{"formula": "α-cristobalite SiO2(101) slab bearing 4.9 single silanols (≡Si-OH) per square nanometer of surface", "case": "band of the O-H stretch of weakly hydrogen-bonded OH bonded to Si (the higher in wavenumber of 2 such; 3 modes per cell) at the reacting site before the step O-H* + MoCl5 → O-MoCl4* + HCl, in-plane cell area of 1.6 nm²", "xc": "r2SCAN+rVV10", "average bond length for the stretching mode [Å]": 0.964, "Cartesian force constant of the bonded pair projected onto the bond axis [eV/Å²]": 48.9, "hydrogen-bonding distance r(H···O) [Å]": 2.55}